DFT results

crystal; space group; system; measured; functional; remark; result
Nb4Mn5Al; P4/mmm; -; -; HSE06; -; magnetization M 0.57 μB/atom
Al5As3PSb; Cm; -; -; LDA; doubtful: it includes the strain energy of another functional's geometry; ΔE_mix vs. Imm2 Al5As4Sb and Imm2 Al5P4Sb 1.880 meV atom⁻¹
Ba7Bi3O2; I4/mmm; neutral boron interstitial defect, 24-atom cell; -; PBEsol; doubtful: the average over energy may be far from the value at the Fermi level itself, and can even change the other way; average DOS within approximately ±0.4 eV of the Fermi level 0.316 states/eV per atom
Sb4Te3; R-3m; V substituting for Sb (6-fold site), 1 in 16; -; PBEsol; -; substitution energy -0.03 eV
ReSeTe; -; neutral tellurium-on-selenium antisite (site 2 of 2) in a sheet, 36-atom cell, from the pure elements; -; r²SCAN; -; defect formation enthalpy ΔHf 0.52 eV
In6Ga2As5Sb3; Cm; phosphorus incorporated on the antimony sublattice (site 2 of 3), 1 in 6; -; PBEsol; -; substitution energy -0.08 eV
InGa6Sb7; P1; neutral antimony vacancy (site 2 of 4), 28-atom cell, from the pure elements; -; LDA; doubtful: it includes the strain energy of another functional's geometry; defect formation enthalpy ΔHf 3.13 eV
CsVP2S7; C2; Ge substituting for P, 1 in 6; -; r2SCAN+D3(BJ); doubtful: it includes the strain energy of another functional's geometry; substitution energy 0.34 eV
GaAs(100); P4_2/mnm; 13.8 Å film; bulk GaAs (F-43m): band gap = 1.5 eV (0 K); r²SCAN; -; calculated min. direct gap 1.306 eV
Mg5AgZn2; Fmmm; Cu substituting for Zn, 1 in 8; -; r²SCAN; -; "lattice constant a 9.915 angstrom; unit-cell edge length b 9.951 angstrom; lattice parameter c 12.49 angstrom; ⟨dNN⟩ (dopant site, 9-fold coordination) 2.697 angstrom; volume change per atom -0.700 %"
LaPtGe2; Cmcm; (001) surface, 8.8 Å film; -; r2SCAN+SOC; -; workfunction 3.89 eV
NaBa2RuO6; -; (110) surface slab, about 12 Å thick, with N for the outermost O; -; PBEsol; -; "nearest-neighbor distance averaged over all atoms 2.070 angstrom; thickness t measured between outermost atomic centres 11.33 angstrom; distance from a substituted site to the nearest host atom in the film 1.705 angstrom"